Computed values

Crystal; Symmetry; Method; Result
Sc8C4N; R-3m, no. 166; DFT-r2SCAN; "equilibrium crystal shape (ECS) elongation 1; Wulff shape flatness 1.13; area-weighted mean surface energy from the Wulff construction 1.21 J/m²; E_f of a 5 nm nanoparticle -0.635 eV per atom"
Ga2Li2Ge2Si10Se2S; P-3m1, no. 164; DFT-HSE06; calculated VBM–CBM gap 0.81 eV